bare Ru(0001) surface relative to amorphous SiO2 with 4.1 OH nm⁻², initial uptake of tricarbonyl(trimethylenemethane)ruthenium after the inhibitor N,N-dimethylaniline (100 Pa; a layer with a one-molecule gap in each cell wherever it stays), precursor pressure of 10 Pa by transition-state theory on optB88-vdW//r2SCAN+rVV10 (no better than guessing on published processes) (remark: r2SCAN+rVV10 missed its lab check on sticking probabilities; first steps on ideal surfaces, not a film's selectivity; one patch of a glass that a learned potential made; the limits are for a further step that takes 1 s or no time; the reference surface relaxed to a lower form; the slab has a lower form; this approach missed its lab check on selectivity; uptake on Ru(0001) may be too high) -> lower limit of log10 r_uptake(Ru(0001)) − log10 r_uptake(SiO2) at 250 °C 4.7, lower limit of log10 r_uptake(Ru(0001)) − log10 r_uptake(SiO2) at 350 °C 4.8, upper limit of log10 of the uptake rate on Ru(0001) over that on SiO2 at 250 °C 6.9, upper limit of log10 of the uptake rate on Ru(0001) over that on SiO2 at 350 °C 8.7